We ran GGA-PBE on N substituting for O (site 3 of 4) in TiO2(B) (space group C2/m) (3.12% N) and found that its net magnetic moment of the simulation cell (spin only) is 1 μ_B and its largest atomic spin magnetic moment is 0.522 μ_B. We ran DFT-LDA on a (11-20)-oriented surface of L11 CoPt (6.7 Å thin film) and found that its total magnetic moment per atom is 1.1 μB per atom. We ran GGA-PBE on a (11-20)-oriented surface of rhombohedral AgInS2 (space group R-3m, no. 166) (7.6 Å thin film) and found that its conduction band minimum below the vacuum level is 3.8 eV. When a neutral Cu-on-Ag antisite (CuAg) in L12 AgCu3 (in the silver-rich limit, using a cell of 32 atoms) is calculated with GGA-PBEsol, the E_f is -0.3 eV. We ran GGA-PBE on the (100) surface of Al3In (space group I4/mmm) (4.2 Å film) and found that its work function is 4.3 eV. We ran HSE06 hybrid DFT on a (100)-oriented surface of tetragonal ordered In0.8Ga0.2P0.2As0.8 (space group I-4m2, no. 119) (4.2 Å thin film) and found that its computed band gap is 1.9 eV. When the (110) surface of rock-salt LaSe (space group Fm-3m) (6.3 Å film) is calculated with DFT-LDA, the DOS near EF (about ±0.2 eV) is 0.600 states/eV per atom. When rhombohedral Li2MoO6Zr (space group R3, no. 146) is calculated with GGA-PBE, the unit cell dimension a is 5.223 angstrom and the cell parameter along the c axis is 14.03 angstrom. We ran PBE0@PBE on a (11-20)-oriented surface of trigonal ordered CdSe0.5Te0.5 (space group P3m1, no. 156) (6.7 Å thin film) and found that its conduction band minimum below the vacuum level is 3.4 eV. When the neutral B interstitial (B_i) in trigonal ordered W0.75Mo0.25N (space group P3m1, no. 156) (32-atom supercell, elemental reference states) is calculated with GGA-PBE, the E_f is 0.6 eV. We ran PET-OMat-S (machine-learned potential) on a neutral Sb vacancy (next to 3 Ga and 1 In) in In2GaSbAs2 (space group P3m1) (36-atom cell, from the pure elements) and found that its E_f is 2.0 eV. We ran GGA-PBEsol on a (001)-oriented surface of C11b Si2W (15.6 Å thin film) and found that its DOS near EF (about ±0.2 eV) is 0.376 states/eV per atom. When rhombohedral CdO3Sn is calculated with BLYP, the ΔEf is -1.5 eV atom⁻¹. When the neutral In vacancy (VIn) (site 4 of 6) in trigonal AsIn3P2 (space group P3m1, no. 156) (36-atom supercell, elemental reference states) is calculated with PET-OMAD-S (machine-learned potential), the E_f is 3.9 eV. When monoclinic ordered Sb2S0.5Se0.5Te2 (space group Pm, no. 6) is calculated with PET-OMat-S+D3(BJ) (machine-learned potential), the volume is 29 Å³/atom. We ran GGA-PBEsol on the neutral Te vacancy (VTe) in cubic HgTe (space group F-43m, no. 216) (in the tellurium-rich limit, using a cell of 32 atoms) (remark: doubtful) and found that its E_f is 2.4 eV. When a (100)-oriented surface of tetragonal Li3PSe4 (space group I-42m, no. 121) (14.9 Å thin film) is calculated with GGA-PBE, the surface energy is 0.3 J m⁻². When the neutral N vacancy (VN) in rhombohedral CNTi2 (space group R-3m, no. 166) (28-atom simulation cell) is calculated with DFT-LDA, the DOS near EF (about ±0.4 eV) is 0.295 states/eV per atom. We ran GGA-PBE on P substituting for C (site 1 of 2) in Si3C2Ge (space group P21) (1 in 8) (remark: doubtful: it includes the strain energy of another functional's geometry) and found that its substitution energy is 0.3 eV. We ran GGA-PBE on monoclinic O6PbSnSr2 (space group C2/m, no. 12) and found that its ΔEf is -2.0 eV atom⁻¹. We ran r2SCAN meta-GGA on RuCoSi2Sb2 (space group R3m) and found that its DOS near EF (about ±0.4 eV) is 0.332 states/eV per atom. We ran r2SCAN meta-GGA on a (110)-oriented surface of rock-salt CNb (space group Fm-3m, no. 225) (9.4 Å thin film) and found that its surface energy is 3.1 J m⁻². When CNb (Fm-3m) is measured, the mean surface energy is 2.35 J/m². When Si replacing Al (SiAl) in tetragonal AlAs2Ga2P (space group I-4m2, no. 119) (1/5 substitution) is calculated with GGA-PBEsol, the substitution energy is 1.7 eV. When 1T-Se2Ti (space group P-3m1, no. 164) is calculated with PBE+rVV10L, the DOS near EF (about ±0.2 eV) is 0.315 states/eV per atom and the avg. Fermi velocity vF is 4.237 10⁵ m/s.